First-principles data

| compound | symmetry | case | method | remark | result |
|---|---|---|---|---|---|
| MoOF4 adsorbed on the Mo (111) facet | - | - | rev-vdW-DF2 | this method missed its lab check on binding energies; some starts fell apart, so it may be short-lived | harmonic free energy of adsorption at 10 Pa (200 °C) -3.30 eV; harmonic free energy of adsorption at 10 Pa (300 °C) -3.03 eV; harmonic free energy of adsorption at 10 Pa (400 °C) -2.75 eV |
| atomic F adsorbed on Ir(111), with a quarter layer of O in fcc hollows (2×2) | - | 0.98 adsorbates per nm² | rev-vdW-DF2 | not checked against measurements | adsorption energy (negative if bound) -3.76 eV; adsorption energy (against half a free F2 molecule) -2.58 eV |
| wurtzite Al0.75Sc0.25N with Zn on 12.5% of the cation sites and compensating vacancies on 4.17% of the N sites | - | stress-free, one quasi-random Al30Sc12Zn6N46 cell | r²SCAN+rVV10 | - | mean Bader charge of Al 2.49 e; mean Bader charge of Zn 1.03 e; mean Bader charge of Sc 1.88 e; mean Bader charge of N -2.25 e |
| clean p(2×2) Si(100) with tilted (buckled) surface dimers and adsorbed MoOCl4 | - | undissociated, 0.85 molecules/nm² | r²SCAN+rVV10 | partly dissociated, with a bond stretched by over 18%; at best metastable, as a reacted form is lower in r2SCAN+rVV10 | shortest bond from adsorbate Cl to surface Si 2.19 Å; shortest bond from adsorbate O to surface Si 1.64 Å; largest change in Mo-Cl bond length on adsorption 0.377 Å; largest change in Mo-O bond length on adsorption 0.306 Å |
| C2H5(a) → CH3(a) + CH2(a) at the Si-terminated TaSi2(10-12) surface | - | - | RPBE//rev-vdW-DF2 | - | activation barrier from the adsorbed reactant 1.82 eV |
| InGaZnO4 | P2/m | Si on Ga's site next to a vacancy of In, Ga and Zn ordered in rows, charge -1, spin 1/2, on the In site with 6 O at a mean 2.19 Å, about C1 symmetry, nucleus: Ga with 5 O at 1.87 to 2.15 Å, 4.79 Å from the atom with the most spin | PBEsol on HSE06 geometries | the sign means little, as η is near 1 | quadrupole coupling eQVzz/h of ⁶⁹Ga -6.70 MHz |
| sapphire (aluminum oxide) | - | oxygen divacancy (Vac_O–Vac_O), charge -1, spin 1/2, about Ci symmetry, nucleus: O with 4 Al at 1.86 to 1.96 Å, 3.84 Å from the atom with the most spin, mean of 2 alike | PBEsol on HSE06 geometries | - | isotropic ¹⁷O hyperfine coupling a -18.3 MHz; axial ¹⁷O hyperfine coupling b (A∥ = a + 2b) -1.02 MHz; quadrupole coupling eQVzz/h of ¹⁷O 2.26 MHz; net spin on the atom (in its Voronoi cell) 0.009 electrons |
| clean RuAl(110) | - | C atom (bonded to 3 H and Al) of intact adsorbed AlMe3, adsorbate coverage of 1.00 per nm² | r²SCAN on r²SCAN+rVV10 geometries | - | Bader charge of C (ground state) -0.72 e; Bader charge of C (with the core hole, counting its charge) -1.37 e; adsorbate's gain of Bader electrons with the core hole (which overstates the charge transfer) 0.56 |
| amorphous In-Ga-Zn oxide (In:Ga:Zn = 2:1:3) | - | Zn atom (bonded to 4 O at 1.91 to 2.22 Å), defect-free, quenched sample 2 | LAK on r²SCAN geometries | such values missed their lab check; a learned potential made the glass | quadrupole coupling C_Q of ⁶⁷Zn 30.5 MHz |
| the reaction Ti(N(CH3)2)2(NH2)Cl2* → Ti(N(CH3)2)2Cl2* + NH2* on N/Ti-terminated TiN(100) | - | - | r²SCAN+rVV10//rev-vdW-DF2 | this method puts whole depositions too far uphill | reaction energy (each species adsorbed separately) 0.39 eV |
| an isolated pair of neutral Te and Cs atoms | - | lowest electronic state found, spin-unrestricted | scalar-relativistic r²SCAN | - | net number of unpaired spins (2.8 Å apart) 1 |
| aqueous GeH(SiH3)2-SiH3 + F⁻ reaction (Ge–Si cleavage, SiGe cluster model) | - | 3 extra explicit H2O, [etchant] = 1 M, direct route, no adduct | ωB97M-V/SMD//B3LYP-D4 | this method missed its lab check; the change with temperature is unreliable; ωB97M-V's barriers for Ge and SiGe are far above those from measured etch rates | Gibbs energy barrier at 80 °C (largest rise from the reactants or any minimum reached first) 183.2 kJ/mol; log10 of the Eyring rate per bond in s⁻¹ (80 °C, 1 mol/L of etchant) -14.2 |
| gaseous Ti(NHMe)(OMe)3 | - | name: trimethoxo(methylamido)titanium | r²SCAN-D4//ωB97X-D3(BJ) | not checked against measurements | vertical ionization energy 8.03 eV; adiabatic ionization energy 7.26 eV; adiabatic electron affinity 0.07 eV; anion vertical detachment energy 0.67 eV |
| the reactant complex of the gas-phase addition RuOF4 + CH3OH → Ru(CH3O)(OH)F4 | - | singlet | PW6B95-D3(BJ)//ωB97X-D3(BJ) | not checked against measurements | enthalpy at 298 K relative to the separated reactants -42.5 kJ/mol |
| gas-phase reaction GaMe2Br → GaMeBr + Me | - | - | PBE0-D3(BJ) | not checked against measurements | bond dissociation enthalpy at 298 K 301.0 kJ/mol; reaction entropy at 298 K and 1 bar 157 J/(mol K) |
| oxygen vacancy near the interface of silicon (001) with HfO2 | - | lower Si(001) face, interface 2 with a-HfO2, site 4.2 Å into the HfO2, bonded to 3 Hf | DFT-HSE06 | one site in one model; a metastable level; this method missed its lab check | vertical level above valence band of Si (charge 0 to +1) 0.01 eV; relaxation energy after the vertical transition (charge 0 to +1) 0.94 eV; mass-weighted displacement ΔQ between the charge states (+1/0) 5.3 amu^½ Å |
| the gas-phase reaction Ir(hfac)(C2H4)2 + H2 → IrH(C2H4)2 + Hhfac | - | hfac: hexafluoroacetylacetonato | CCSD(T)//PBE0-D3(BJ) | not checked against measurements; the saddle lies below the separated products; oxidative addition wasn't searched | activation enthalpy at 298 K (one step, from separated reactants) 114.5 kJ/mol |
| SiO2/4H-SiC stack with (0001) and (000-1) interfaces (model 2) | - | Si atom (bonded to 1 O at 1.63 Å and 3 C at 1.88 to 1.89 Å; 0.7 Å into the 4H-SiC from the interface at the Si face (0001) of 4H-SiC) in a stack | DFT-HSE06 | one small model of the interface | intrinsic-atomic-orbital (IAO) charge of Si (ground state) 1.30 e |
| aqueous conversion of [Ce(C2H3O2)2(H2O)6]⁺ (capped square antiprismatic, doublet, ligand bound by 3 carboxyl O) to [Ce(C2H3O2)2(H2O)6]⁺ (bicapped square antiprismatic, doublet, ligand bound by 4 carboxyl O) | - | ligand, in any protonation state: acetate | LC-ωPBE-D3(BJ)/SMD//B3LYP-D4 with no outer waters | not checked against measurements | standard Gibbs energy change at 25 °C 11.1 kJ/mol |
| amorphous SiO2 with 4.1×10¹⁴ OH/cm² | - | reaction Mo(CO)6 → Mo(CO)5* + CO at a full inhibitor layer of pivalic acid (bound by tBuCOOH + OH* → C5H9O2* + H2O; 2.8 per nm²), less one molecule per cell,, in-plane cell area 1.45 nm² | r²SCAN+rVV10 | not checked against measurements; one patch of a glass that a learned potential made; the slab has a lower form | transition-state energy (relative to the separated reactants) 0.73 eV; activation barrier (from the adsorbed state) 1.39 eV; shift of the transition-state energy by the inhibitor (inhibited less uninhibited surface, each at its best site) 0.35 eV; reaction energy (from the separated reactants to the adsorbed products) 0.37 eV; reaction energy (from the separated reactants to the separated products) 0.61 eV |
| gas-phase dissociative ionization e⁻ + InMe(NHtBu) → In(NHtBu) + CH3⁺ + 2 e⁻ | - | - | B2GP-PLYP-D3(BJ)//ωB97X-D3(BJ) | not checked against measurements | thermochemical threshold energy at 0 K 10.45 eV |
| Hf2Ag | I4/mmm | - | PBEsol + Boltzmann transport with electron-phonon scattering | the same calculation in r2SCAN missed its lab check on Hall coefficients for a constant mean free path | ordinary weak-field Hall coefficient at 295 K (negative if electron-like) (field along a) 8.68 ×10⁻¹⁰ m³/C; ordinary weak-field Hall coefficient at 295 K (negative if electron-like) (field along c) 3.27 ×10⁻¹⁰ m³/C; ordinary weak-field Hall coefficient at 295 K (negative if electron-like) (averaged over directions) 6.87 ×10⁻¹⁰ m³/C; phonon-limited Hall mobility at 295 K (from the means over directions) 37 cm²/(V s) |
| amorphous mixed oxide of indium, gallium and zinc in the atomic proportions 3:1:2 | - | Zn atom (bonded to 4 O; 3.92 Å from the defect) at an O vacancy holding one H (charge +1; as H on metal; the missing O was bonded to 3 In and 1 Zn; nearest metals Zn at 1.7 Å, In at 2.2 Å, In at 2.5 Å, In at 2.6 Å and In at 3.4 Å) | HSE06 on r²SCAN geometries | such values missed their lab check; a learned potential made the glass; includes a lasting rearrangement of the glass | quadrupole coupling C_Q of ⁶⁷Zn -14.8 MHz |
| pristine Ru(0001) | - | reaction MoOF4 → MoF4* + O*, in-plane cell area 1.01 nm² | RPBE//r²SCAN+rVV10 | r2SCAN+rVV10 missed its lab check on barriers; a lower path may exist; a structure isn't fully relaxed; an unconfirmed saddle | transition-state energy (relative to the separated reactants) 0.18 eV |